r²SCAN-D4//ωB97X-D3(BJ) gives the entrance-channel complex of the gas-phase HfH3(CH3O) + AlH3 → HfH4 + AlH2(CH3O) exchange reaction (2S+1 = 1) (remark: not checked against measurements) a ΔH_298 with respect to the isolated reactants of -177.2 kJ mol⁻¹.

PBEsol on HSE06 geometries gives a Si dangling bond (backed by two Si and one O) with added NH2 (charge 0; 0.2 Å into the amorphous SiO2 from the Si/SiO2 interface at the channel's upper face; nearest its centre are N at 0.2 Å, H at 1.1 Å and H at 1.1 Å) in a stack of HfO2 on SiO2/Si(001) (remark: atoms' shifts narrowly missed their lab check; one small model of the interface) an initial-state Si 2p binding energy shift due to the defect, for a single atom 1.5 Å from the defect centre of 0.08 eV, an initial-state O 1s binding energy shift due to the defect, for a single atom 2.8 Å from the defect centre of -0.07 eV, a defect-induced O 1s core-level binding energy shift (initial-state approximation, single atom at 2.9 Å from the defect centre, lower-valued of 2 groups there) of 0.00 eV, a defect-induced ΔE_B(O 1s) (initial state, one atom 2.9 Å from the defect center, higher of 2 distinct values there) of 0.08 eV, an initial-state Si 2p binding energy shift due to the defect, for a single atom 3.0 Å from the defect centre of -0.12 eV and an initial-state O 1s binding energy shift due to the defect, for a single atom 3.1 Å from the defect centre of 0.12 eV.

HISS predicts that interstitial hydrogen in amorphous indium tin zinc oxide (In:Sn:Zn = 1:1:1) (150-atom cell, configuration 2, Fermi energy at the conduction band edge, ½H2 reference) (remark: a learned potential made the glass; the activation energy is too high, to judge by measurements on In-Ga-Zn oxides) has an E_f + E_m (lowest formation energy, long-range migration barrier), q = +1 of 0.32 eV.

hybrid DFT (HSE06) gives an O–Hf defect pair (O(i)–Hf(Si)) in low quartz (silica) (lowest-energy configuration for each charge state) (remark: the supercell may bias an open shell's anisotropy; depends on the cell's size; not checked against measurements) a CTL (-1/-2) referenced to the valence band edge, cell volume changed hydrostatically by -1.5% of 4.274 eV, a CTL (-1/-2) referenced to the valence band edge, cell volume changed hydrostatically by +1.5% of 4.173 eV, an ε(-1/-2) − E_VBM at -2% biaxial (001) strain of 4.486 eV, an ε(-1/-2) − E_VBM at +2% biaxial (001) strain of 3.924 eV, a CTL (-1/-2) from the valence band edge at -1% strain, [100] uniaxial loading, most favourable orientation of 4.315 eV and a CTL (-1/-2) from the valence band edge at +1% strain, [100] uniaxial loading, most favourable orientation of 4.147 eV.

r²SCAN on PBEsol geometries gives a random distribution of S on the Rh sublattice of rhodium (Rh) (Fm-3m, no. 225) (N_defects/N_sites = 5.8/100) (remark: many defects may have changed form on relaxing) an approximate relative contribution of rhodium to the PDOS at E_F of 99 % and an approximate relative contribution of sulfur to the PDOS at E_F of 1 %.

DFT-PBEsol predicts that a kink in the B step (close-packed, with a triangular microfacet) on the (111) surface of Ir (Fm-3m) (unreconstructed, from the vicinal (17 19 9) surface with kinks 12.2 Å apart and terraces 7.8 Å wide, mean over the Ir atoms with 7 neighbours within 3.25 Å) has an atomic shift from the bulk-truncated position perpendicular to the vicinal plane (positive toward the vacuum) of -0.14 Å, a mean bond strain with respect to the bulk crystal of -2.4 % and a centre of gravity of the occupied d states referenced to the Fermi energy of -2.94 eV.

ωB97X-D3(BJ) gives the transition state for the gas-phase protolysis reaction RhF6 + H2O2 → Rh(OOH)F5 + HF (2S+1 = 4) a length of the Rh-F bond being cleaved of 2.99 Å, a Rh-F Mayer bond order (breaking bond) of 0.07, a length of the H-O bond being cleaved of 1.86 Å, a H-O Mayer bond order (breaking bond) of 0.06, a d(Rh–O) of the forming bond of 2.58 Å and a MBO of the forming Rh–O bond of 0.14.

HSE06-D3(BJ)//r²SCAN+rVV10 gives the etch step (*Ge)(*GeH)2Ge(OH) + H2O(g) + NH3(g) → (*GeH)2Ge(OH)2 + *GeH + NH3(g) (H2O breaking the Ge-Ge back bond, with NH3 as the proton's relay) on Ge(110), with one H on each top Ge atom (1.36 nm² cell) (remark: r2SCAN+rVV10 missed its lab check on barriers; a higher saddle may lie on the way; the saddle covers only a later part of the step; the saddle covers only part of the step) a reverse barrier from the adsorbed products of 0.87 eV.

HSE06 on r²SCAN geometries predicts that an In atom (bonded to 6 O; 3.81 Å from the defect) at an O vacancy holding two H (charge 0; as two H on metals; the missing O was bonded to 4 In; nearest metals In at 1.9 Å, In at 2.1 Å, In at 2.4 Å, In at 2.6 Å and In at 3.4 Å) in amorphous In-Zn oxide (In:Zn = 2:1) (remark: such values missed their lab check, which had only other elements; a learned potential made the glass) has a C_Q(¹¹⁵In) of 235 MHz.

hybrid DFT (HSE06) gives an As vacancy near the interface of Al2O3 on As-terminated In0.5Ga0.5As(001) (interface 1, upper (001) surface of In0.5Ga0.5As, As-terminated, adjoining Al2O3: site 6.8 Å within In0.5Ga0.5As, bonded to 2 Ga + 2 In) (remark: one site in one model) a total spin magnetisation in charge state +2 of 1 μ_B, a minimum indium–indium separation across the vacancy in the +2 charge state of 3.90 Å and a largest local magnetic moment by Hirshfeld analysis, on In, charge state +2 of 0.28 μ_B.

PBEsol on r²SCAN geometries predicts that Ru on the Ti site in titanium disilicide (TiSi2) (Cmcm, no. 63) (remark: not checked against measurements) has a heat of solution of ruthenium (references: bulk Ru and bulk Ti) of 2.05 eV.

B3LYP-D4/C-PCM predicts that TS1 of aqueous Si–N scission by HF2⁻ with NH4⁺ in the SiN cluster model Si(OH)3–NHSi(OH)3 (3 further explicit waters, etchant at 1 mol/L, its parts already together, associative path; at this point: Si-F forms) has a distance between the central Si and the leaving N of 1.723 Å, a magnitude of the imaginary frequency ν‡ of 164 cm⁻¹, an incipient Si–F bond length of 2.239 Å and an attack angle relative to the bond to the leaving group of 83 deg.

LAK with a full core hole on r²SCAN geometries predicts that an O atom (neighbours Ga at 1.88 Å (which has 4 O), Ga at 2.01 Å (5 O), In at 2.16 Å (5 O), In at 2.45 Å (5 O); 1.63 Å from the defect) at an O vacancy (charge +2; the missing O was bonded to 2 In and 1 Ga; nearest metals In at 2.1 Å, Ga at 2.2 Å, In at 2.5 Å, In at 2.9 Å and In at 3.1 Å) in amorphous In-Ga oxide (In:Ga = 1:2) (remark: such values missed their lab check; a learned potential made the glass; includes a lasting rearrangement of the glass) has an O K-edge XAS onset shift vs. the same atom in the defect-free structure of 0.45 eV and a shift in the center of gravity of the O K-edge absorption relative to the same atom without the defect of -0.22 eV.

DFT (r2SCAN) gives an O atom (bonded to 4 In; 2.97 Å from the defect) at interstitial H (charge +1; as a hydroxyl; nearest metals Ga at 2.7 Å, Ga at 2.7 Å, In at 2.8 Å, In at 2.8 Å and In at 3.0 Å) in a-InGaZnO (In:Ga:Zn = 4:1:1) (remark: such values missed their lab check; a learned potential made the glass) an oxygen-17 quadrupolar coupling C_Q of -1.63 MHz and an asymmetry parameter of the nuclear quadrupole interaction of 0.87.

ωB97M(2) with measured sublimation enthalpies and rev-vdW-DF2's formation energy of the solid gives the reaction MoCl5(g) + 9 SiH2I2(g) → MoSi2(s) + 9/2 SiI4(g) + 5/2 SiCl2(g) + 9 H2(g) (remark: the same calculation in ωB97M-V missed its lab check) an enthalpy of reaction at 298 K of -2.44 eV.

RPBE//r²SCAN+rVV10 predicts that the reaction 1/2 S2(g) → S(surface) on (010) face of orthorhombic NiSi (Pnma, b shortest), initially bare, with sulfur adsorbed at an areal density of 3.5 atoms nm⁻² (surface unit cell of 1.13 nm²) (remark: not checked against measurements; a rebuilt layer, which a real surface needn't reach; the starting surface has a lower form) has an avg. reaction energy, zero to current coverage of -2.13 eV and a coverage-averaged reaction energy, 0.9 nm⁻² → this coverage of -2.20 eV.